CoNi₂Pd₄Sb (P4/mmm) was studied in SOGGA11 (remark: doubtful: it includes the strain energy of another functional's geometry), where its E_mix (ref. CoNi₆Sb and CoPd₆Sb, both P4/mmm) equals -23.30 meV/atom.

Within DFT (r2SCAN), CoNi₅PdSb (I2₁2₁2₁) (remark: doubtful: the run may have ended in a false, metastable or unconverged electronic or spin state) is found to have an E_mix (ref. CoNi₆Sb and CoPd₆Sb, both P4/mmm) of 33.92 meV/atom.